Calculated properties

InAl₂C(101̄0) surface (space group P6₃/mmc), t_film = 13.5 Å by DFT-LDA (remark: doubtful: it includes the strain energy of another functional's geometry) => surface energy 1.56 J/m²
Zn₆S₅Se (space group C2), neutral Se-on-S antisite (Se_S) (site 3 of 3), 36-atom cell, chemical potentials of the pure elements by GGA-PBEsol => energy of formation 0.36 eV